| Crystal | Case | Theory | Remark | Result |
|---|---|---|---|---|
| P(CH3)3 adsorbed on Al/Cu-terminated θ-CuAl2(101) | - | r²SCAN+rVV10//rev-vdW-DF2 | the same calculation in rev-vdW-DF2 missed its lab check | surface binding energy of the adsorbate, E_b (negative if bound) -1.46 eV; energy of formation from CH₄(g), PH₃(g) and H₂(g) 0.04 eV |
| MoF₆ adsorbed on the Mo(321) surface precovered with 5.4 × 10^14 CH₃/cm² | slab cell with a surface area of 1.11 nm² | optB88-vdW//rev-vdW-DF2 | the same calculation in rev-vdW-DF2 missed its lab check on clean surfaces; it may split as it lands | surface binding energy of the adsorbate, E_b (negative if bound) -3.60 eV |
| TiI₄ adsorbate on gamma-TiAl(110) (Al termination) precovered with I at 6.6 nm⁻² | slab cell with a surface area of 1.37 nm² | RPBE//rev-vdW-DF2 | the same calculation in rev-vdW-DF2 missed its lab check on clean surfaces; the surface itself rearranges; may include a further rebuilding of the surface | surface binding energy of the adsorbate, E_b (negative if bound) 0.26 eV |
| Sn(NMe2)4 adsorbed on hydroxylated wurtzite ZnO(0001), with 5.6 bridging OH per nm² | coverage 0.92 per nm², intact | r²SCAN+rVV10 | not checked against measurements; the slab has an unscreened polarization field; a bond of the surface opens | adsorption energy, negative when adsorption is favourable -2.88 eV |
| WO2Cl2 adsorbed on Si-terminated tetragonal WSi2(112) precovered with 4.8 CH3 per nm² | 1.24 nm² cell | r²SCAN+rVV10//rev-vdW-DF2 | the same calculation in rev-vdW-DF2 missed its lab check on clean surfaces; the surface itself rearranges; the layer rearranges into a higher form than its reference, and a lower one may exist | surface binding energy of the adsorbate, E_b (negative if bound) -1.45 eV |
| Ni(iPr-dad)2 adsorbed on Ni/Si-terminated NiSi(111) precovered with 7.8 Ni per nm² | 1.54 nm² cell, iPr-dad: 1,4-diisopropyl-1,4-diazabutadiene | optB88-vdW//rev-vdW-DF2 | the same calculation in rev-vdW-DF2 missed its lab check on clean surfaces | surface binding energy of the adsorbate, E_b (negative if bound) -3.08 eV |
| RuCp2 adsorbed on AlN(0001), with three F for every four top Al atoms | adsorbed as the whole molecule, 1.00 per square nanometre | RPBE-D3//r²SCAN+rVV10 | not checked against measurements; the slab has an unscreened polarization field; a bond of the surface opens | adsorption energy, negative when adsorption is favourable -1.67 eV |
| HBr on the Al/Sc-terminated (111) surface of Al₃Sc at an initial Br coverage of 8.6 atoms nm⁻² | slab cell with a surface area of 1.16 nm² | RPBE//rev-vdW-DF2 | the same calculation in rev-vdW-DF2 missed its lab check on clean surfaces | surface binding energy of the adsorbate, E_b (negative if bound) 0.08 eV |
| SiF₄ on clean monoclinic HfO₂(001) | adsorbed as the whole molecule, 0.95 per square nanometre | rev-vdW-DF2//r²SCAN+rVV10 | not checked against measurements; the surface is metastable, as it has a lower form; at best metastable, as a reacted form is lower in r2SCAN+rVV10; a bond of the surface opens | adsorption energy, negative when adsorption is favourable -2.02 eV |
| acetylacetone (enol) adsorbed on bare IrO2(110) | coverage 0.83 per nm², intact | vdW-DF2 | the same calculation in r2SCAN+rVV10 missed its lab check; the thin slab distorts; at best metastable, as a reacted form is lower in r2SCAN+rVV10 | adsorption energy, negative when adsorption is favourable -2.20 eV |
| TaCl₅ on bare TiN(111) (Ti termination) | adsorbed as the whole molecule, 1.08 per square nanometre | r²SCAN+rVV10 | this method missed its lab check; the program warned about an electronic state; may include a change of the slab's magnetic state; the slab's magnetism is unchecked; the slab's magnetism is probably much exaggerated; at best metastable, as a reacted form is lower in r2SCAN+rVV10 | adsorption energy, negative when adsorption is favourable -6.03 eV |
| AlH(CH₃)Cl adspecies on the Al termination of Ni₂Al₃(101̄1) | - | rev-vdW-DF2 | this method missed its lab check | surface binding energy of the adsorbate, E_b (negative if bound) -2.30 eV; E_f (vs. Al(s), CH₄(g), HCl(g), H₂(g)) -2.32 eV |
| AlH3(N(CH3)3) adsorbed on Al/Ni-terminated NiAl(110) precovered with 3.0 Me-amd per nm² | 1.64 nm² cell, Me-amd: N,N'-dimethylacetamidinate | RPBE//rev-vdW-DF2 | the same calculation in rev-vdW-DF2 missed its lab check on clean surfaces | surface binding energy of the adsorbate, E_b (negative if bound) 0.14 eV |
| cyclo-CH₂CH₂CH₂CH₂CH₂ adsorbed on Ir(100) | - | optB88-vdW//rev-vdW-DF2 | the same calculation in rev-vdW-DF2 missed its lab check | surface binding energy of the adsorbate, E_b (negative if bound) -0.75 eV; ΔE_f [CH₄(g)/H₂(g) reference] 2.72 eV |
| Si2Cl6 adsorbed on Si-terminated IrSi(011) (axes b < a < c) precovered with 3.8 PF3 per nm² | 1.57 nm² cell | optB88-vdW//rev-vdW-DF2 | the same calculation in rev-vdW-DF2 missed its lab check on clean surfaces | surface binding energy of the adsorbate, E_b (negative if bound) -0.76 eV; shift in adsorption energy vs. the clean surface (positive if weaker) -0.04 eV |
| AlI adsorbed on Al/Cu-terminated η2-CuAl(001) (axes b < c < a) | - | r²SCAN+rVV10//rev-vdW-DF2 | the same calculation in rev-vdW-DF2 missed its lab check | surface binding energy of the adsorbate, E_b (negative if bound) -2.36 eV; formation energy with Al(s), HI(g) and H₂(g) as reference states -1.50 eV |
| Si₂H₆(ads) on Si-terminated t-MoSi₂(112) (Br precoverage = 6.5 nm⁻²) | slab cell with a surface area of 1.24 nm² | rev-vdW-DF2 | this method missed its lab check on clean surfaces; the surface itself rearranges; the layer has a lower arrangement that the search missed | surface binding energy of the adsorbate, E_b (negative if bound) -0.35 eV; shift in adsorption energy vs. the clean surface (positive if weaker) 0.04 eV |
| atomic N adsorbed on α-quartz SiO2(10-10) with 7.6 vicinal silanols per nm² | surface concentration 0.76E14 cm-2 | r²SCAN+rVV10 | this method missed its lab check; at best metastable, as a reacted form is lower in r2SCAN+rVV10; a bond of the surface opens | adsorption energy, negative when adsorption is favourable -0.27 eV; adsorption energy with respect to 1/2 N₂(g) 4.53 eV |
| TaCl₅(ads) on clean Al(111) | adsorbed as the whole molecule, 0.91 per square nanometre | rev-vdW-DF2 | the same calculation in r2SCAN+rVV10 missed its lab check | adsorption energy, negative when adsorption is favourable -1.45 eV |
| CH₃CH(CH₃)OH* on dmbd-precovered Ru(0001) (1.3 dmbd/nm²) | 1.59 nm² cell, dmbd: 2,3-dimethylbutadiene | r²SCAN+rVV10//rev-vdW-DF2 | the same calculation in rev-vdW-DF2 missed its lab check on clean surfaces | surface binding energy of the adsorbate, E_b (negative if bound) -0.96 eV |
| freestanding monolayer h-BN with adsorbed MoCl₅ | adsorbed as the whole molecule, 0.74 per square nanometre | r²SCAN+rVV10 | not checked against measurements | adsorption energy, negative when adsorption is favourable -0.50 eV |
| AlEt3 adsorbed on GaN(0001), with OH on three in four of the top Ga atoms and H2O on the rest | coverage 0.95 per nm², intact | r²SCAN+rVV10 | not checked against measurements; the slab has an unscreened polarization field; counts from the monomer, though the vapour can be largely dimers; the surface is metastable, as it has a lower form; at best metastable, as a reacted form is lower in r2SCAN+rVV10 | adsorption energy, negative when adsorption is favourable -1.34 eV |
| adsorbed Ru(CO)₅ on Al/Ru-terminated RuAl(110) | - | rev-vdW-DF2 | this method missed its lab check; a pose with a barely broken bond is lower; some starts fell apart, so it may be short-lived | surface binding energy of the adsorbate, E_b (negative if bound) -4.25 eV; E_f (vs. Ru(s), CH₄(g), H₂O(g), H₂(g)) 6.09 eV |
| Rh(EtCp)(chd) adsorbed on Rh(111) precovered with 1.3 (EtCp) per nm² | 1.57 nm² cell, chd: 1,3-cyclohexadiene | RPBE//rev-vdW-DF2 | the same calculation in rev-vdW-DF2 missed its lab check on clean surfaces | surface binding energy of the adsorbate, E_b (negative if bound) 0.97 eV; shift in adsorption energy vs. the clean surface (positive if weaker) 0.43 eV |
| H₂ on Al-terminated Al₃Ta(110) with 8.6 preadsorbed CH₃ per nm² | slab cell with a surface area of 1.4 nm² | RPBE//rev-vdW-DF2 | the same calculation in rev-vdW-DF2 missed its lab check on clean surfaces; the layer has a lower arrangement that the search missed | surface binding energy of the adsorbate, E_b (negative if bound) 0.01 eV; shift in adsorption energy vs. the clean surface (positive if weaker) 0.00 eV |
| CH2CNH adsorbed on Co/Si-terminated CoSi2(110) | - | rev-vdW-DF2 | this method missed its lab check | surface binding energy of the adsorbate, E_b (negative if bound) -2.42 eV; energy of formation from CH₄(g), NH₃(g) and H₂(g) 1.88 eV |
| CO adsorbed on bare tetragonal SrTiO₃(001) with TiO₂ termination | adsorbed as the whole molecule, 0.83 per square nanometre | HSE06-D3//r²SCAN+rVV10 | the gap nearly closes, so it's sensitive to the cell and method; the real surface's reconstruction is left out; a bond of the surface opens | adsorption energy, negative when adsorption is favourable -0.80 eV |
| CH3 adsorbed on Ni-terminated δ-Ni2Si(100) (axes b < a < c) precovered with 5.7 CO per nm² | 1.05 nm² cell | RPBE//rev-vdW-DF2 | the same calculation in rev-vdW-DF2 missed its lab check on clean surfaces | surface binding energy of the adsorbate, E_b (negative if bound) -1.42 eV; shift in adsorption energy vs. the clean surface (positive if weaker) 0.22 eV |
| W(CO)₆ adsorbed on Si(111) with monolayer CH₃ termination of the top Si atoms | adsorbed as the whole molecule, 0.87 per square nanometre | rev-vdW-DF2//r²SCAN+rVV10 | not checked against measurements | adsorption energy, negative when adsorption is favourable -0.28 eV |
| CoCp(CO)2 adsorbed on fluorinated bixbyite In2O3(111), with 3.4 bridging F per nm² | adsorbed as the whole molecule, 0.56 per square nanometre | rev-vdW-DF2//r²SCAN+rVV10 | not checked against measurements | adsorption energy, negative when adsorption is favourable -0.84 eV |
| Ta(NtBu)(NEt2)3 adsorbed on bare hexagonal La2O3(0001) | coverage 0.62 per nm², intact | rev-vdW-DF2//r²SCAN+rVV10 | not checked against measurements | adsorption energy, negative when adsorption is favourable -1.26 eV |
| MoO₂Cl₂ on Si-terminated Mo₃Si(110) with 7.4 preadsorbed CH₃ per nm² | slab cell with a surface area of 1.35 nm² | r²SCAN+rVV10//rev-vdW-DF2 | the same calculation in rev-vdW-DF2 missed its lab check on clean surfaces; the surface itself rearranges; the layer rearranges into a higher form than its reference, and a lower one may exist; the layer has a lower arrangement that the search missed | surface binding energy of the adsorbate, E_b (negative if bound) -1.64 eV |